1. OH-covered wurtzite CoO(0001) (5.7 bridging OH/nm²) as a model for the native oxide on Co, reaction [C4H9O3P]H* + Ru(EtCp)2 → [C4H9O3P]Ru(EtCp)* + EtCpH (Ru(EtCp)2 = bis(ethylcyclopentadienyl)ruthenium) at a full inhibitor layer of butylphosphonic acid (bound by BuPO3H2 → PC4H10O3* + H*; 2.8 per nm²), in-plane cell area 1.40 nm²: HSE06-D3(BJ)//r2SCAN+rVV10 (remark: not checked against measurements) energy of the adsorbed products relative to the separated reactants 0.65 eV
2. W(110) (clean surface), WF6 adsorbed on a full inhibitor layer of butanethiol (bound by BuSH → C4H9S* + ½ H2; 6.1 per nm²), less one molecule per cell,, in-plane cell area 1.48 nm²: rev-vdW-DF2//r2SCAN+rVV10 (remark: not checked against measurements; the inhibitors move aside, over an unknown barrier; the reference layer relaxed to a lower form) adsorption energy for molecular (undissociated) adsorption, negative if favourable -1.42 eV
3. amorphous HfO2 with 6.7 OH per nm², reaction O-H* + LaCp3 → O-La(C5H5)2* + CpH (LaCp3 = tris(cyclopentadienyl)lanthanum) at a full inhibitor layer of aniline (bound by aniline + OH* → C6H6N* + H2O; 4.2 per nm²), 1.19 nm² cell, gas at 10 Pa: transition-state theory on ωB97M-V//r2SCAN+rVV10 (remark: not checked against measurements; a surface atom is drawn up, over an unknown barrier; an unconfirmed saddle; one patch of a glass that a learned potential made; with estimated vibrations) log₁₀ of the net reaction rate per surface site (s⁻¹) at 150 °C, side reactions ignored -26.7, log₁₀ of the net reaction rate per surface site (s⁻¹) at 250 °C, side reactions ignored -22.0, log₁₀ of the net reaction rate per surface site (s⁻¹) at 350 °C, side reactions ignored -18.8
4. amorphous SiO2 surface with an OH density of 4.1 nm⁻², reaction [C6H5O]* + Ru(tmm)(CO)3 → [C6H5O]Ru(tmm)(CO)2* + CO (Ru(tmm)(CO)3 = tricarbonyl(trimethylenemethane)ruthenium) at a full inhibitor layer of phenol (bound by phenol + OH* → C6H5O* + H2O; 4.1 per nm²), less one molecule per cell,, surface cell area 1.45 nm², p = 10 Pa: transition-state theory on r2SCAN+rVV10 (remark: not checked against measurements; from a constrained structure, not a true saddle; one patch of a glass that a learned potential made; the slab has a lower form; with estimated vibrations) log₁₀ of the net reaction rate per surface site (s⁻¹) at 150 °C, side reactions ignored -24.7, log₁₀ of the net reaction rate per surface site (s⁻¹) at 250 °C, side reactions ignored -20.3, log₁₀ of the net reaction rate per surface site (s⁻¹) at 350 °C, side reactions ignored -17.3
5. bare TiN(100) slab, bis(N,N'-diisopropylacetamidinato)manganese adsorbed on a full inhibitor layer of aniline (bound by aniline → C6H6N* + ½ H2; 4.5 per nm²), surface cell area 1.78 nm², p = 10 Pa: transition-state theory on optB88-vdW//r2SCAN+rVV10 (remark: not checked against measurements; with estimated vibrations) log10 of the equilibrium fractional coverage by the intact molecule at 250 °C, ignoring reactions -8.2
6. Cu(111) (clean surface), reaction CoCp(CO)2 → Co(C5H5)(CO)* + CO* (CoCp(CO)2 = dicarbonyl(cyclopentadienyl)cobalt) at a full inhibitor layer of butanethiol (bound by BuSH → C4H9S* + ½ H2; 6.1 per nm²), less one molecule per cell,, surface cell area 1.48 nm², p = 10 Pa: transition-state theory on r2SCAN+rVV10 (remark: not checked against measurements; the top may be a constrained point on the way into the layer; with estimated vibrations) log10(A / s⁻¹) for the reaction from the adsorbed state at 250 °C 12.6, decadic logarithm of the rate coefficient in s⁻¹ for reaction out of the adsorbed state at 250 °C -0.6
7. Co(0001) (clean surface), tetrakis(dimethylamido)hafnium adsorbed on a full inhibitor layer of butanal (bound by butanal → C4H7O* + ½ H2; 6.1 per nm²), less one molecule per cell,, surface cell area 1.47 nm², p = 10 Pa: transition-state theory on r2SCAN+rVV10 (remark: not checked against measurements; the reference layer relaxed to a lower form; with estimated vibrations) log10 of the equilibrium fractional coverage by the intact molecule at 250 °C, ignoring reactions -10.8
8. amorphous Al2O3 surface with an OH density of 7.2 nm⁻², reaction O-H* + MoO2Cl2 → O-MoO2Cl* + HCl at a full inhibitor layer of pinacolborane (bound by HBpin + H* → BC6H12O2* + H2; 2.7 per nm²), less one molecule per cell,, surface cell area 1.11 nm², p = 10 Pa: transition-state theory on r2SCAN+rVV10 (remark: not checked against measurements; one patch of a glass that a learned potential made; other bonds change too; the slab has a lower form; with estimated vibrations) log10 of the backward rate constant (s⁻¹) at 400 °C 5.3, Arrhenius-form activation energy for release of the gaseous product from the surface at 400 °C 0.79 eV, log10 of the prefactor of desorption of the gaseous product in s⁻¹ at 400 °C 16.1, log10 of the desorption rate constant of the gaseous product in s⁻¹ at 400 °C 10.2
9. bare Ru(0001), tetrakis(dimethylamido)hafnium adsorbed on a full inhibitor layer of butylsilane (bound by SiH3(nBu) → SiC4H10* + H2; 6.3 per nm²), 1.57 nm² cell: transition-state theory on r2SCAN+rVV10 (remark: not checked against measurements; the reference layer relaxed to a lower form; with estimated vibrations) decadic logarithm of the molecular desorption rate constant in s⁻¹ at 150 °C 12.5
10. OH-terminated a-MoO3 (4.1 OH/nm²) as a model for molybdenum native oxide, reaction [C4H10O3P]* + Ru(tmm)(CO)3 → [C4H10O3P]Ru(tmm)(CO)2* + CO (Ru(tmm)(CO)3 = tricarbonyl(trimethylenemethane)ruthenium) at a full inhibitor layer of butylphosphonic acid (bound by BuPO3H2 + OH* → PC4H10O3* + H2O; 3.4 per nm²), in-plane cell area 1.46 nm²: rev-vdW-DF2//r2SCAN+rVV10 (remark: not checked against measurements; an unconfirmed saddle; one patch of a glass that a learned potential made) TS energy relative to separated reactants 1.42 eV, reaction barrier from the adsorbed state 1.91 eV
11. (2×1)-reconstructed Si(100) with each dimer capped by one OH and one H (OH groups all on the same side of the row), reaction O-H* + HfCp(NMe2)3 → O-Hf(NMe2)3* + CpH (HfCp(NMe2)3 = (cyclopentadienyl)tris(dimethylamido)hafnium), in-plane cell area 1.18 nm²: r2SCAN+rVV10 product-state length of the newly formed Hf–O bond 1.94 Å
12. a-Si3N4 with an areal density of 4.3 per nm² for NH2 and 4.3 per nm² for NH, reaction [C4H10O3Si]H* + MoCl5 → [C4H10O3Si]MoCl4* + HCl at a full inhibitor layer of butyltrihydroxysilane (bound by Si(nBu)(OH)3 + NH2* → SiC4H11O3* + NH3; 3.4 per nm²), in-plane cell area 1.16 nm²: r2SCAN+rVV10 (remark: not checked against measurements; from a constrained structure, not a true saddle; its edge-sharing tetrahedra may be unusually reactive; one patch of a glass that a learned potential made; the slab has a lower form) TS energy relative to separated reactants 0.28 eV
13. W-terminated WC(0001), bare, reaction Hf(NMe2)4 → C8H23HfN4* + H* (by C-H scission; Hf(NMe2)4 = tetrakis(dimethylamido)hafnium) at a full inhibitor layer of aniline (bound by aniline → C6H6N* + ½ H2; 3.4 per nm²), less one molecule per cell,, in-plane cell area 0.88 nm²: r2SCAN+rVV10 (remark: not checked against measurements; the layer has a lower form) TS energy relative to separated reactants -0.74 eV, TS energy on the inhibited surface relative to that on the uninhibited surface, each at its best site 2.61 eV, energy of the adsorbed products relative to the separated reactants -1.26 eV
14. OH-terminated hexagonal La2O3(0001) at a coverage of 10.0 OH nm⁻², reaction O-H* + HfCl4 → O-HfCl3* + HCl at a full inhibitor layer of butanethiol (bound by BuSH + OH* → C4H9S* + H2O; 5.8 per nm²), surface cell area 1.20 nm², p = 10 Pa: transition-state theory on HSE06-D3(BJ)//r2SCAN+rVV10 (remark: not checked against measurements; a higher saddle may lie on the way; from a constrained structure, not a true saddle; other bonds change too; the slab has a lower form; the surface has many forms, and lower ones may exist; with estimated vibrations) log₁₀ of the net reaction rate per surface site (s⁻¹) at 150 °C, side reactions ignored -18.0, log₁₀ of the net reaction rate per surface site (s⁻¹) at 250 °C, side reactions ignored -14.7, log₁₀ of the net reaction rate per surface site (s⁻¹) at 350 °C, side reactions ignored -12.4